First-principles data

Compound	Symmetry	System	Functional	Remark	Result
amorphous In-Ga oxide (In:Ga = 3:1)	-	O atom (bonded to 3 In at 2.07 to 2.14 Å) (the lower in coupling of 2 such), defect-free, quenched sample 5	r²SCAN	such values missed their lab check; a learned potential made the glass	quadrupole coupling C_Q of ¹⁷O 3.04 MHz; field-gradient asymmetry η 0.69
ligand-exchange reaction [Cu(H<sub>2</sub>O)<sub>4</sub>]⁺ + C<sub>10</sub>H<sub>8</sub>N<sub>2</sub> → [Cu(C<sub>10</sub>H<sub>8</sub>N<sub>2</sub>)(H<sub>2</sub>O)<sub>2</sub>]⁺ + 2 H<sub>2</sub>O in aqueous solution	-	ligand, in any protonation state: 2,2′-bipyridine	PBE0-D3(BJ)/SMD//B3LYP-D4 with no outer waters	the same calculation in ωB97M-V/SMD missed its lab check; the method's mean absolute error on like measurements is 10.0 log units	log10 of the binding constant at 25 °C 12.3
TaN	P-62m	zinc impurity atoms dissolved, chemical potentials bounded by the elemental phases or spontaneous vacancy formation, competing compounds not considered	PBEsol on r²SCAN geometries	the same calculation in r2SCAN missed its lab check; may not be converged with the cell's size; this route is in doubt	equilibrium activation energy of diffusion by Ta vacancies, from its most stable site (Ta-rich) 7.28 eV; equilibrium activation energy of diffusion by Ta vacancies, from its most stable site (N-rich) 4.59 eV
TaC	Fm-3m	vacancy-assisted Ir migration, C-site substitutional–vacancy pair, vacancy also on the C site	RPBE on r²SCAN geometries	the same calculation in r2SCAN missed its lab check	activation energy of diffusion at a fixed vacancy concentration 2.66 eV
monoclinic HfO<sub>2</sub>	-	Lu–Li defect pair (Lu<sub>Hf</sub>–Li<sub>i</sub>), charge 0, atom: Lu with 7 O at 2.20 to 2.31 Å and 1 Li at 2.59 Å, part of the defect	PBEsol ΔSCF on r²SCAN geometries	such values missed their lab check, which had only other elements	core-level Lu 4d binding-energy shift (relative to Lu on Hf's site at charge -1) 0.29 eV
α-cristobalite SiO<sub>2</sub>(101) surface with a coverage of 4.9 Cl/nm²	-	etch step (*O)SiCl3 + HF(g) → *OH + SiCl3F(g) (HF breaking the last Si-O back bond; once the site has reacted with 2 HCl), 1.63 nm² supercell	HSE06-D3(BJ)//r²SCAN+rVV10 with a ωB97M-V cluster correction	not checked against measurements	adsorption energy before reaction (negative if bound) -0.25 eV; reaction energy (from the separated reactants to the separated products) 0.07 eV; reaction energy (from the separated reactants to the adsorbed products, before desorption) -0.38 eV; desorption energy of the gaseous product 0.45 eV
amorphous In-Ga-Zn-O (In:Ga:Zn = 5:1:3)	-	O atom (bonded to 3 In and 1 Zn; to 4 In and 1 Zn without the defect; 3.01 Å from the defect) at an O vacancy (charge 0; the missing O was bonded to 2 In and 2 Zn; nearest metals Zn at 1.5 Å, In at 1.9 Å, In at 2.0 Å, Zn at 2.9 Å and Zn at 3.5 Å)	LAK on r²SCAN geometries	such values missed their lab check; a learned potential made the glass; the structure isn't a minimum in HSE06	quadrupole coupling C_Q of ¹⁷O 2.79 MHz
a-GaZnO (Ga:Zn = 2:1)	-	O atom (bonded to 2 Ga and 1 Zn; 3.36 Å from the defect) (the higher in coupling of 2 such) at an O vacancy with two H 3.4 and 5.8 Å away (charge +2; as one H on metal and a hydroxyl; the missing O was bonded to 2 Ga and 1 Zn; the metals nearest to the vacant site are Ga at 1.7 Å, Ga at 2.0 Å, Zn at 2.2 Å, Ga at 3.3 Å and Zn at 3.4 Å)	LAK on r²SCAN geometries	such values missed their lab check; a learned potential made the glass; includes a lasting rearrangement of the glass	quadrupole coupling C_Q of ¹⁷O 5.70 MHz
ferroelectric Pca2_1 ZrO<sub>2</sub>(001) film sandwiched between Ti-terminated TiN(111) electrodes under short-circuit conditions	-	8 cation planes thick, rock-salt TiN strained to fit the film, abrupt single-domain model, polarization counted from cubic fluorite, with 1/2 O added and 1/2 H added for each outermost cation at its top interface, polarized toward the top interface	r²SCAN+rVV10	not checked against measurements	out-of-plane polarization in the film's middle as a share of the bulk's 94 %
trivalent Ge center back-bonded to two Ge atoms and one O atom near the Ge(001)/GeO<sub>2</sub> interface	-	0.9 Å into the Ge from interface 1, total charge -1, reaction: Ge-H → bare Ge + H in a nearby bond	HISS + transition-state theory with a kT/h prefactor	one path at one site in one model; more than one step, with one saddle converged; a carrier stays in the bands, so the reacting atoms have another charge; not checked against measurements	log10 of the zero-point-corrected forward rate per second (at 125 °C) -14.9; log10 of the zero-point-corrected forward rate per second (at 400 °C) -3.3; log10 of the zero-point-corrected reverse rate per second (at 125 °C) 4.0; log10 of the zero-point-corrected reverse rate per second (at 400 °C) 7.9
ZrSi<sub>2</sub>	Cmcm	O–vacancy defect pair (O<sub>i</sub>–V<sub>Zr</sub>)	PBEsol + defect scattering theory	not checked against measurements; another form has nearly the same energy	residual resistivity in the dilute limit (averaged over directions) 72.9 μΩ cm per at.%
C	Fd-3m	N–Si defect pair (NC–SiC), charge -1, Cs symmetry, local vibrational mode: the 2nd highest of 2	HSE06 at r²SCAN's lattice	-	harmonic wavenumber 1401 cm-1
amorphous In-Ga-Zn-O (In:Ga:Zn = 1:1:2)	-	O atom (bonded to 2 In and 1 Zn; 3.21 Å from the defect) at an O vacancy with one H 3.1 Å away (charge -1; as H on metal; the missing O was bonded to 1 In, 1 Ga and 2 Zn; the metals nearest to the vacant site are In at 1.7 Å, In at 2.1 Å, Zn at 2.2 Å, Ga at 2.7 Å and Zn at 3.2 Å)	HSE06 on r²SCAN geometries	such values missed their lab check; a learned potential made the glass; metals trap two of the electrons, and in HSE06 such forms are almost never as stable as charge +1; includes a lasting rearrangement of the glass; the sign means little, as η is near 1	quadrupole coupling C_Q of ¹⁷O 2.25 MHz
clean β-Ga<sub>2</sub>O<sub>3</sub>(010) surface	-	surface Ga atom (bonded to 3 O, and to O of the adsorbate; 0.2 Å below the adsorbate-free surface's top heavy atom) beside intact adsorbed MoO2Cl2, coverage 0.73 × 10¹⁴ cm⁻²	HSE06 ΔSCF on r²SCAN+rVV10 geometries	its lab check passed, but had no case like this; the surface is metastable, as it has a lower form; at best metastable, as a reacted form is lower	core-level Ga 2p3/2 binding-energy shift (relative to the substrate's own line) -0.43 eV
monoclinic HfO<sub>2</sub>(001) sandwiched between Ti<sub>3</sub>AlC(001) electrodes	-	C atom (bonded to 6 Ti at 2.01 to 2.16 Å; 4.1 Å from the defect's centre; 2.0 Å into the electrode from the electrode's outer plane) at F on C's site (2.1 Å into the electrode from the electrode's outer plane) in a stack	LAK ΔSCF on r²SCAN geometries	atoms' shifts narrowly missed their lab check; one small model of the interface; includes a wider rearrangement of the stack; the stack's own moments are left out	core-level C 1s binding energy (from the Fermi level, calibrated to one measured line) 282.12 eV; core-level C 1s binding-energy shift (relative to the mean line inside the electrode without the defect) 0.11 eV
vacant As site near the boundary between Al<sub>2</sub>O<sub>3</sub> and In<sub>0.5</sub>Ga<sub>0.5</sub>As(110)	-	7.1 Å into the In0.5Ga0.5As from interface 1, the upper (110) face of In0.5Ga0.5As against Al2O3, at a site bonded to 2 Ga + 2 In, Fermi level at the VBM of In0.5Ga0.5As, against grey As	r²SCAN	one site in one model; not checked against measurements	formation energy (charge +1) 2.37 eV; formation energy (charge 0) 2.83 eV; formation energy (charge -1) 3.07 eV
Mo	Im-3m	Ga impurity on the (110) surface, unreconstructed vicinal (5 4 -1) surface, steps along [1-11], terrace width 11.5 Å, one Ga per 8.1 Å of step length, relative to Ga substituting for a surface-layer Mo atom at the terrace center	RPBE on rescaled PBEsol geometries	not checked against measurements	site energy (in place of a step-edge Mo atom) -0.18 eV; site energy (in place of a top-layer Mo atom at the step's foot) 0.82 eV; site energy (attached to the step as an adatom, with the extra Mo atom at the bulk's energy) 0.01 eV; site energy (as an adatom on the terrace, with the extra Mo atom at the bulk's energy) 0.68 eV
aqueous Sn-O scission with OH⁻ as the etching species (Sn(OH)<sub>2</sub>F-OSn(OH)<sub>3</sub> cluster for SnO<sub>2</sub>)	-	hydrolysis reaction, 3 additional explicit waters, etchant concentration 1 mol/L	ωB97M-V/SMD//B3LYP-D4	this method missed its lab check; the metal has fewer neighbors than in many solids, so may react far more easily than its film; the metal may hold too few waters; ωB97M-V's barriers on metals are below measured ones; forms with a further bridge, which can be much lower, were left out	continuum solvation part of the Gibbs energy barrier at 25 °C 8.4 kJ/mol; zero-point part of the Gibbs energy barrier at 25 °C -0.1 kJ/mol; thermal enthalpy part of the Gibbs energy barrier at 25 °C -2.1 kJ/mol; entropic (-TΔS) part of the Gibbs energy barrier at 25 °C 3.8 kJ/mol
β-Si<sub>3</sub>N<sub>4</sub>(0001) functionalized with NH<sub>2</sub> at 6.0/nm² and NH at 6.0/nm²	-	band of the free N-H stretch of hydrogen-bonded NH2 bonded to Hf and Si (one mode per cell) at the reacting site after the step N-H* + Hf(OMe)4 → N-Hf(OMe)3* + MeOH, 1.5 nm² supercell	GGA-PBEsol	not checked against measurements; the product may have lower forms	infrared intensity (per cell, field normal to the surface) 0.2 km/mol
bare (111)-oriented aluminum surface	-	ordered monolayer of the carboxylic acid C3H6O2 (R-COOH → RCOO* + ½ H2, R = ethyl), 4.15 molecules/nm², 2 per cell	r²SCAN+rVV10 on rev-vdW-DF2 geometries	not checked against measurements; a thicker slab binds a little more weakly	reaction energy per molecule (from the uncoated surface and the gas, negative if favourable) -1.92 eV
stack of 6 WSe<sub>2</sub> monolayers in AbA CaC AbA BcB CaC AbA order	-	stacking written from the bottom layer up, anion sites capitalized	r²SCAN+rVV10	not checked against measurements	mean electrostatic potential at layer 2's atoms minus layer 1's (from the bottom) 53.8 mV; electron transfer upward from layer 1 to layer 2 -1.51 ×10¹² cm⁻²; mean electrostatic potential at layer 3's atoms minus layer 2's (from the bottom) -47.7 mV; electron transfer upward from layer 2 to layer 3 1.48 ×10¹² cm⁻²; mean electrostatic potential at layer 4's atoms minus layer 3's (from the bottom) -48.9 mV; electron transfer upward from layer 3 to layer 4 1.45 ×10¹² cm⁻²
a-InZnO (In:Zn = 2:1)	-	In atom (bonded to 5 O at 2.02 to 2.30 Å), quenched structure 7, no defects	r²SCAN	such values missed their lab check, which had only other elements; a learned potential made the glass	quadrupole coupling C_Q of ¹¹⁵In -212 MHz; field-gradient asymmetry η 0.51
rutile-structured TiO<sub>2</sub> with Ti-site co-substitution of 2 Ga and 1 Mo per 16-f.u. supercell	-	minimum-energy configuration among those examined, no residual stress, sp. gr. Cm, rutile parent-cell axes (a ≤ b)	GGA-PBEsol	the same calculation in PBEsol on the r2SCAN+rVV10 structure missed its lab check	optical permittivity along a 6.88; optical permittivity along b 6.88; optical permittivity along c 8.18
Al substituting for Si at the Σ9 (221)[1-10] symmetric tilt grain boundary in fluorite CoSi2	-	2.36 solute atoms per nm²	r²SCAN + Landauer transport	this method missed its lab check on pure metals' clean boundaries; may not be converged	specific resistance added to the clean boundary's -0.22 fΩ m²; specific resistance 1.76 fΩ m²; mean electron reflection probability 58.9 %; Landauer conductance per area 0.3343 ×10¹⁵ S/m²
pre-reaction complex of the gas-phase ligand exchange WO(C<sub>2</sub>H<sub>5</sub>)F<sub>3</sub> + Zn(C<sub>2</sub>H<sub>5</sub>)<sub>2</sub> → WO(C<sub>2</sub>H<sub>5</sub>)<sub>2</sub>F<sub>2</sub> + Zn(C<sub>2</sub>H<sub>5</sub>)F	-	singlet state	ωB97X-D3(BJ)	-	W-F distance (bond that the reaction breaks) 1.90 Å; W-F Mayer bond order (bond that the reaction breaks) 0.84; Zn-C distance (bond that the reaction breaks) 1.97 Å; Zn-C Mayer bond order (bond that the reaction breaks) 0.89; W-C distance (bond that the reaction forms) 3.31 Å; W-C Mayer bond order (bond that the reaction forms) 0.10
clean Si(111)-(2×2) with adatoms	-	reaction SbCl3(g) → SbCl2* + Cl* (dissociative adsorption; SbCl2 goes to the Si rest atom and Cl to the Si adatom) at an adatom and the nearest rest atom (bare Si and bare Si), surface cell area 1.54 nm²	r²SCAN+rVV10	-	Sb-Si distance at the transition state (a bond that the reaction forms) 3.18 Å; Cl-Si distance at the transition state (a bond that the reaction forms) 2.94 Å; Sb-Cl distance at the transition state (a bond that the reaction breaks) 2.44 Å; lower bound on the transition state's imaginary frequency 24 cm-1
reaction of H<sub>3</sub>PO<sub>4</sub> with Al(OH)<sub>2</sub>(H<sub>2</sub>O)–PH<sub>2</sub> (model compound for AlP) that cleaves the Al–P linkage in aqueous solution	-	pathway with the entering group first bound to the metal, at 1 M etchant with 3 more explicit waters	PBE0-D3(BJ)/SMD//B3LYP-D4	this method missed its lab check; includes the metal's uptake of water; the metal may hold too few waters	Gibbs energy of the reactant complex relative to the separated reactants (25 °C) -28.1 kJ/mol; Gibbs energy of the first intermediate relative to the separated reactants (with the bond whole and a new group other than water on the metal, 25 °C) -3.6 kJ/mol; Gibbs energy of the second intermediate relative to the separated reactants (with the bond whole and a new group other than water on the metal, 25 °C) -42.7 kJ/mol; Gibbs energy of the third transition state relative to the separated reactants (H transfer, 25 °C) -14.8 kJ/mol; Gibbs energy of the third intermediate relative to the separated reactants (with the bond whole and a new group other than water on the metal, 25 °C) -88.2 kJ/mol; Gibbs energy of the product complex relative to the separated reactants (25 °C) -103.6 kJ/mol
fragmentation of an isolated W(PF<sub>3</sub>)<sub>4</sub> molecule into W(PF<sub>3</sub>)<sub>3</sub>⁻ and PF<sub>3</sub> upon electron attachment	-	-	ωB97M-V//ωB97X-D3(BJ)	not checked against measurements	thermochemical threshold energy at 0 K -0.43 eV
an extra K atom in amorphous Ta50N32O18	-	relaxed from the largest voids, mean over sites	PBEsol on r²SCAN geometries	not checked against measurements; a learned potential made the glass; the glass settled further at some sites	solution energy (against bulk K) -0.23 eV
Pt	Fm-3m	Pt-site S at the (111) ISF	r²SCAN	this method missed its lab check; a lower structure may be missing	change in the fault energy per 1% of sites (estimated for a dilute random solution) -23.4 mJ/m²
Au(111) + 20.6 F/nm² (adsorbed on the bare surface)	-	reaction F(g) → F(surface), surface unit cell of 0.87 nm²	RPBE//r²SCAN+rVV10	r2SCAN+rVV10 missed its lab check; a rebuilt layer, which a real surface needn't reach	mean reaction energy (from zero up to this coverage) -2.30 eV
gas-phase dissociative ionization e⁻ + Se(NH2)(OtBu) → Se(NH2) + OtBu⁺ (rearranged) + 2 e⁻	-	-	B2GP-PLYP-D3(BJ)//ωB97X-D3(BJ)	not checked against measurements	thermochemical threshold energy at 0 K 8.12 eV